Computed values

We ran PET-MAD-S 1.6+D3(BJ) (machine-learned potential) on a sheet of Sn3SSe5 [R3] (2 layers) and found that its cleavage energy E_cl is 0.3 J m⁻².
We ran DFT (PBE) on ilmenite-type lithium niobate(11-20) surface (5.2 Å thin film) (remark: doubtful: it includes the strain energy of another functional's geometry) and found that its surface energy σ is 0.4 J m⁻².
When the (100) surface of NbW [Cmmm] (8.0 Å film) is calculated with DFT (PBE), the average DOS within approximately ±0.2 eV of the Fermi level is 0.984 states/eV per atom.
When Ga_Zn (site 3 of 4) in ZnMgO2 [P2, #3] (dopant: Ga, 25%) is calculated with DFT (PBEsol), the cell parameter a is 5.276 Å, the unit cell dimension b is 6.033 Å, the c is 5.294 Å, the doped-site bond distance d_avg, averaged over the 6 nearest neighbours is 2.065 Å and the volume change per atom is 3.387 %.
We ran DFT (PBEsol) on Al_Zn in ZnMg3S4 [P-6m2, #187] (1 out of 4) and found that its energy of substitution is 0.3 eV.
We ran DFT (PBE) on SrBaH4 [P4/mmm] and found that its cell parameter a is 4.297 Å, its c is 6.142 Å, its ρ is 3.352 g cm⁻³, its average nearest-neighbour interatomic distance is 2.608 Å and its minimum atomic pair distance r_min is 2.591 Å.
When TlBiTe2 [R-3m] is calculated with r2SCAN meta-GGA, the ΔE_f is -0.4 eV per atom.
We ran r2SCAN meta-GGA on a (100) thin film of CuAl2 (~9 Å thick) and found that its average DOS within approximately ±0.2 eV of the Fermi level is 0.266 states/eV per atom.